Calculated properties

ωB97M-V/SMD//B3LYP-D4 predicts that the first transition state in the aqueous cleavage of the Si-Si bond of SiH3-SiH3 (a cluster model of silicon) by HF (4 further explicit waters, etchant at 1 mol/L, associative path; at this point: Si-F forms and 2 H transfers) has a WBI(Si–Si_leaving) of 1, an IAO partial charge of the central Si of 0.48 e, a net atomic charge of the leaving Si from IAO population analysis of 0.37 e and a Wiberg bond index of the forming Si–F bond of 0.14. LAK on r2SCAN geometries predicts that a Zn atom (bonded to 4 O and 1 H; to 5 O without the defect; 1.89 Å from the defect) at an O vacancy with one H 2.2 Å away (charge -1; as H on metal; the missing O was bonded to 1 Ga and 3 Zn; the metals nearest to the vacant site are Zn at 1.5 Å, Zn at 1.9 Å, Zn at 2.1 Å, Ga at 2.3 Å and Ga at 3.4 Å) in a-GaZnO (Ga:Zn = 1:1) (remark: such values missed their lab check; a learned potential made the glass; the structure isn't a minimum in HSE06; metals trap two of the electrons; the sign means little, as η is near 1) has a C_Q(⁶⁷Zn) of -15.5 MHz. LAK on r2SCAN geometries gives MgZnO2 (Pmc21) with Sb on 12.5% of the Zn sites (2.6×10²¹ cm⁻³) (ordered alloy, periodic array of neutral dopants, at the undoped r2SCAN lattice, site symmetry m, no spin-orbit coupling) (remark: not checked against measurements; the host is distorted throughout the cell; another form is close in energy, and other methods may prefer it) a calculated E − E_VBM of the second-lowest majority-spin impurity band in the gap, band average of 3.01 eV, a calculated onset of the second-lowest majority-spin impurity band in the band gap above the VBM of 2.76 eV, a calculated upper edge of the second-lowest majority-spin in-gap impurity band relative to the VBM of 3.16 eV, a filling fraction of the second-lowest in-gap impurity band in the majority-spin channel of 100 %, a share on Sb of the second-lowest majority-spin impurity band in the gap of 50 % and a fraction of the second-lowest majority-spin in-gap impurity band localized on the neighbors of Sb of 31 %. r2SCAN on HSE06 geometries gives Si on Hf's site next to interstitial Cu in monoclinic HfO2 (space group P21/c) (charge +2, spin 1/2, about C1 symmetry, nucleus: Hf with 7 O at 2.04 to 2.26 Å, 3.97 Å from the atom with the most spin) (remark: hardly checked against measurements for such a metal; the isotropic part lacks core polarization) a Hf-177 isotropic HFCC of 2.30 MHz and a ¹⁷⁷Hf dipolar HFC A_dip (A∥ = A_iso + 2A_dip) of 0.84 MHz. G0W0@ωB97X-D3(BJ)//ωB97X-D3(BJ) gives gaseous Mo(CO)3(PMe3) (name: tricarbonyl(trimethylphosphine)molybdenum) (remark: not checked against measurements) an EB of occupied level 13 (numbered from the HOMO, degenerate levels grouped) of 14.7 eV, an EB of occupied level 14 (numbered from the HOMO, degenerate levels grouped) of 15.4 eV, an EB of occupied level 15 (numbered from the HOMO, degenerate levels grouped) of 15.8 eV, an EB of occupied level 16 (numbered from the HOMO, degenerate levels grouped) of 17.3 eV, an EB of occupied level 17 (numbered from the HOMO, degenerate levels grouped) of 17.8 eV and an EB of occupied level 18 (numbered from the HOMO, degenerate levels grouped) of 18.3 eV. r2SCAN on HSE06 geometries predicts that a Ru substitutional on Sn (Ru_Sn) in tetragonal rutile tin dioxide (charge 0, spin 1, about D2h symmetry, nucleus: Sn with 6 O at 2.06 to 2.07 Å, 3.19 Å from the atom with the most spin, mean of 2 alike) (remark: the isotropic part lacks core polarization) has a ¹¹⁹Sn isotropic hyperfine parameter of 124 MHz and an A_dip(¹¹⁹Sn) (A∥ = A_iso + 2A_dip) of 1.14 MHz. HSE06 gives the Ge-Zr pair (Ge_Al–Zr_Al) in sapphire (alumina) (charge +1, spin 1/2, about C3 symmetry, nucleus: Ge with 3 O at 1.82 Å, part of the defect and with the most spin) (remark: this charge is never the stable one; the isotropic part lacks core polarization) an isotropic component of the germanium-73 hyperfine tensor of -972 MHz and a ⁷³Ge axial hyperfine parameter b (defined by A∥ = a + 2b) of -13.5 MHz. TASK on r2SCAN geometries gives GaAs (F-43m) with Y on 6.25% of the Ga sites (1.4×10²¹ cm⁻³) (periodic array of neutral dopants, at the undoped r2SCAN lattice, no spin-orbit coupling) (remark: not checked against measurements) a conduction valley offset ΔEL from the band edge (undoped host) of 0.340 eV and a doping shift ΔEL − ΔEc of the CB valley at L relative to the band edge of -0.068 eV. PBE0-D3(BJ)/SMD//B3LYP-D4 gives the aqueous oxidation of the Si-H bond of SiH2(GeH3)-H (a cluster model of SiGe) by peracetic acid with HF (3 further explicit waters, etchant at 1 mol/L, its parts already together, multistep oxidation) (remark: this method missed its lab check; the change with temperature is unreliable) a log10 of the Eyring rate constant per bond (s⁻¹) at 80 °C and 1 M preassociated etchant of -6.4. RPBE//rev-vdW-DF2 predicts that the reaction Ni(CH2CHCH2)(Cp)* → Ni(CH2CHCH2)* + (Cp)* on Ni-terminated δ-Ni2Si(100) (axes b < a < c) precovered with 3.8 Cl per nm² (in-plane cell area 1.05 nm²) (remark: the layer rearranges into a higher form than its reference, and a lower one may exist; close to its periodic image, so may depend on the cell's size; DFT didn't follow the whole path; the reactant is unbound in this method, so this means little) has a transition-state energy relative to the adsorbed reactant of 0.31 eV. HSE06 (relaxed in HSE06) gives an O vacancy capturing one H in amorphous In-Mg-O (In:Mg = 5:1) (site mean, EF set to the CBM, μ values = ½E(O₂) and ½E(H₂)) (remark: a learned potential made the glass; not checked against measurements) an E_form, charge state +1 of 2.71 eV. r²SCAN gives a Ga atom (bonded to 4 O; 3.53 Å from the defect) at an O vacancy with two H 4.0 and 5.8 Å away (charge +2; as one H on metal and a hydroxyl; the missing O was bonded to 3 Ga; the metals nearest to the vacant site are Ga at 2.1 Å, Ga at 2.2 Å, Ga at 2.6 Å, Ga at 2.8 Å and Ga at 3.0 Å) in amorphous In-Ga oxide (In:Ga = 1:5) (remark: not checked against measurements; a learned potential made the glass; includes a lasting rearrangement of the glass; without the cell's charged background, about 0.2 eV higher per unit of positive charge; with the core hole its sign may differ) an initial-state chemical shift of the Ga 1s binding energy from its mean in the defect-free film of 0.22 eV and a ΔEB(Ga 1s, initial state) with respect to the same site in the defect-free cell of 0.34 eV. r2SCAN ΔSCF on r2SCAN+rVV10 geometries gives a C atom (in C8H23OSb2Si2; bonded to 3 H and Si; one of 6 alike) of the adsorbed product of the step O-Sb(OEt)2* + Sb(SiMe3)3 → O-Sb(OEt)(Sb(SiMe3)2)* + SiMe3(OEt) (earlier: Sb(OEt)3 binds at O-H and loses OEt as EtOH) on α-cristobalite SiO₂(101) slab with single (Q3) silanols at a coverage of 4.9 nm⁻² (adsorbate coverage of 0.61 per nm²) (remark: not checked against measurements; the product may have lower forms; less sure, as electrons probably drifted into a level that the hole pulls down) a core-level C 1s binding-energy shift (relative to C bonded to 3 H and Si in gaseous Sb(SiMe3)3) of 0.30 eV and a final-state (screening) part of the C 1s shift (relative to C bonded to 3 H and Si in gaseous Sb(SiMe3)3) of -0.44 eV. HSE06 on r2SCAN geometries predicts that gallium antimonide (GaSb) (space group F4̄3m) (relaxed [111] tensile loading at a fixed hydrostatic pressure of −2 GPa, stress and strain measured from equilibrium at that pressure) (remark: on a coarse k-mesh that may miss the band edges) has a band gap at the r2SCAN maximum stress of 0.00 eV. HSE06 on r2SCAN geometries predicts that a Zn atom (neighbours O at 1.95, 2.08, 2.10 and 2.17 Å; H at 1.70 Å; nearest metal Ga at 2.82 Å; 1.7 Å from the defect) at an O vacancy with one H 2.9 Å away (charge -1; as H on metal; the missing O was bonded to 2 In, 1 Ga and 1 Zn; the metals nearest to the vacant site are In at 1.4 Å, Ga at 1.7 Å, In at 2.5 Å, Zn at 2.5 Å and In at 3.6 Å) in amorphous In-Ga-Zn-O (In:Ga:Zn = 3:1:1) (remark: such values missed their lab check; a learned potential made the glass; metals trap two of the electrons, and in HSE06 such forms are almost never as stable as charge +1) has a C_Q(⁶⁷Zn) of 27.7 MHz and a quadrupolar asymmetry parameter ηQ of 0.34. HSE06 on r2SCAN geometries gives an O atom (neighbours Ga at 1.84 Å (which has 4 O), Zn at 1.90 Å (4 O), Zn at 1.96 Å (4 O); 3.99 Å from the defect) at an O vacancy holding two H (charge 0; as two H on metals; the missing O was bonded to 4 Zn; nearest metals Zn at 1.6 Å, Zn at 2.1 Å, Zn at 2.1 Å, Zn at 2.7 Å and Zn at 3.5 Å) in a-GaZnO (Ga:Zn = 1:5) (remark: such values missed their lab check; a learned potential made the glass; includes a lasting rearrangement of the glass) a C_Q(¹⁷O) of 4.50 MHz and a quadrupolar asymmetry parameter ηQ of 0.51. optB88-vdW//rev-vdW-DF2 gives the reaction MoO2(acac)2* → MoO2(acac)* + acac* on Mo(110) precovered with 1.1 acac per nm² (1.75 nm² cell, acac: acetylacetonate) (remark: the same calculation in rev-vdW-DF2 missed its lab check on clean surfaces' barriers; the barrier may be far too high, as the path may not begin at the reactant's lowest pose; the search may have missed a lower arrangement of the layer; the clean surface's value is doubtful) a TS energy shift, covered minus clean surface, gas-referenced of 0.21 eV. r2SCAN+rVV10 predicts that a 5-atom Mn cluster on Ir(111) (unreacted with the surface) (remark: this method missed its lab check) has a ΔE(upright or heaped − flat-lying) of 1.67 eV. PBEsol gives antipolar orthorhombic (Pbca) Hf₀.₅Zr₀.₅O₂ doped with 3.12 cat.% Zn, charge-compensated by oxygen vacancies on 1.56% of the O sites (lattice-matched to the polar phase's (111) plane under +2% biaxial strain, own minimum-energy orientation, cation disorder from a single Zr₁₆Hf₁₅ZnO₆₃ SQS) (remark: not checked against measurements) a calculated band gap (counting any defect levels) of 3.60 eV. HSE06 on r2SCAN geometries predicts that an In atom (with a share of the trapped electrons; neighbours O at 2.08, 2.09 and 2.17 Å; nearest metal In at 3.04 Å; 1.5 Å from the defect) at an O vacancy (charge 0; the missing O was bonded to 2 In and 2 Zn; nearest metals In at 1.5 Å, In at 2.0 Å, Zn at 2.5 Å, Zn at 2.9 Å and Zn at 3.0 Å) in amorphous In-Zn oxide (In:Zn = 1:3) (remark: such values missed their lab check, which had only other elements; a learned potential made the glass; includes a lasting rearrangement of the glass) has a ¹¹⁵In NQCC (C_Q) of 250 MHz and a quadrupolar asymmetry parameter ηQ of 0.27. r2SCAN with HSE06 band edges predicts that Cd on Y's site in rhombohedral YOF (space group R-3m) (remark: a charge may not be stable; an unsure finite-size correction; the carriers may be the host's own; the host's gap may be too narrow; this method missed its lab check) has a (4-/3-) charge transition level above the VBM of 6.64 eV and a (4-/3-) charge transition level below the CBM of 0.00 eV. harmonic transition-state theory on RPBE//rev-vdW-DF2 predicts that the reaction Hf(CH3)(NH2)Cp2* → Hf(NH2)Cp2* + CH3* on Hf/N-terminated HfN(100) has a log10(kf/s⁻¹) at 200 °C of 7.1, a log10(kf/s⁻¹) at 300 °C of 8.2, a log10(kf/s⁻¹) at 400 °C of 8.9 and a base-10 logarithm of the per-site reverse rate constant in s⁻¹ at 300 °C and unit coverages of 2.5. r2SCAN molecular dynamics predicts that the recoil ejection of GeO from the surface of initially bare Ge(100), with buckled dimers (p(2×2)), then modified (added O: 18.8 per nm²) (kick along the outward normal to the group GeO as a whole with ligands that it shared with its neighbours, which has 3 Ge-O and 1 O-Ge bonds to the surface and whose Ge lies 1.11 Å below the highest atom, 1.28 nm² cell at 0 K, one trajectory after a recoil of 18.21 eV, the departing fragment being the kicked atoms with any ligands that hung on them, less any that have broken away) has an inward force on the departing fragment at 100.11 fs of 1.10 eV/Å, an inward force on the departing fragment at 134.23 fs of 1.22 eV/Å and an inward force on the departing fragment at 181.9 fs of 0.67 eV/Å. r2SCAN+rVV10 predicts that a β-Si₃N₄(101̄0) slab with 1.5 HBr adsorbed per nm² of its initially bare face (surface area of 1.32 nm² per cell) (remark: a rebuilt layer, which a real surface needn't reach) has a mean QTAIM (Bader) atomic charge of added H bonded to 1 N of 0.45 e and an average H–N distance for added H with 1 bonded N neighbours of 1.017 angstrom. r²SCAN gives the V-O pair (V on Cu's site and interstitial O) in Cu (space group Fm-3m) (108-site supercell, 3.01 Å apart, sharing 3 host neighbours, O beside 6 Cu) a local magnetic moment on V of 2.19 Bohr magnetons and a local magnetic moment on O of 0.01 Bohr magnetons. HSE06 predicts that interstitial H near the interface of HfO₂/SiO₂ on Si(001) (4.8 Angstrom into the amorphous HfO₂ layer from interface 2, the first SiO₂–HfO₂ interface, bonded to 1 O at charge +1, to 3 Hf at charge -1) (remark: one site in one model; one charge is only metastable; the H stays a proton, with its electrons on the stack's own atoms; this method missed its lab check) has a configuration coordinate displacement ΔQ for the +1/0 transition of 5.1 amu^½ Å. ωB97M-V/SMD//B3LYP-D4 predicts that the rupture of the Si–F bond on acid (H₃O⁺) hydrolysis of Si(OH)₃-F in water (6 additional explicit water molecules, 1 M etchant, associative mechanism) (remark: this method missed its lab check; probably too high, as the hydronium must stay beside the bond) has a largest free energy barrier at 25 °C measured from the reactants or any preceding minimum of 77.0 kJ mol⁻¹, a lg(k/s⁻¹) per bond from Eyring theory at 25 °C and c(etchant) = 1 mol/L of -0.7 and a log_10 of the per-bond second-order Eyring rate constant (M⁻¹ s⁻¹) at 25 °C in the dilute limit of -0.7. r2SCAN + one-dimensional multiphonon theory with HSE06 coupling gives a Rh substitutional on Ga (Rh_Ga) in β-gallium oxide (space group C2/m) (6-fold O-coordinated Ga site, mean distance 2.00 Å, total magnetic moment 2 μB for q = +2 and 1 μB for q = +1) (remark: one charge would lose its carrier to a band; the host also self-traps holes; the repulsion is overstated; such values missed their lab check badly, and real capture can be far faster) a direct multiphonon hole capture cross-section at 300 K, charge state +1 of 1.8e-24 cm². HSE06-D3(BJ) on r2SCAN+rVV10 geometries gives graphene (free-standing) with a six-atom, single-ring hole whose 6 rim atoms each bear one F, plus one O atom (remark: r2SCAN+rVV10 missed the one such barrier measured; partly strain, at r2SCAN+rVV10's lattice constant) an ETS for permeation (relative to the free atom) of -1.11 eV, a transition-state energy for crossing the sheet vs. ½ O₂ of 1.57 eV and a relative energy of the penetration transition state, pristine-sheet adatom reference of 0.49 eV. r2SCAN+rVV10 gives the reaction CH2CH(CH3)2* → H* + CH2C(CH3)2(g) (β-hydride elimination; the group's β H atom goes to a surface Ge atom that is two bonds from its site) at the two atoms of one dimer (Ge-CH2CH(CH3)2 and Ge-H) on Ge-terminated Si(001)-2×1, otherwise clean (in-plane supercell area of 2.36 nm²) (remark: its k-points omit Γ, so the gap may be too wide) an E_HOMO − E_vac of the slab before the reaction step of -5.19 eV and a pre-reaction slab LUMO (vs. vacuum) of -4.29 eV. r2SCAN+rVV10 gives the removal of one surface atom as SrBr2(g) on SrO-terminated tetragonal SrTiO₃ (001), originally clean, after adsorbing 5.0 HBr per square nanometre (surface area of 1.21 nm² per cell) (remark: not checked against measurements; a rebuilt layer, which a real surface needn't reach; an upper bound) an energy required for removal at the least strongly held site found, any ligands being taken from the surface of 3.75 eV. PBEsol on HSE06 geometries gives the Al-Be pair (Al_B–Be_B) in h-boron nitride (at the measured lattice, charge +1, spin 1, about C1 symmetry, nucleus: B with 3 N at 1.42 to 1.44 Å, 1.42 Å from the atom with the most spin) an isotropic component of the boron-11 hyperfine interaction of -8.16 MHz, an A_dip(¹¹B) (A∥ = A_iso + 2A_dip) of 1.52 MHz, a boron-11 quadrupole coupling constant (QCC) of 3.58 MHz and a Voronoi atomic spin population ρ of 0.006 electrons.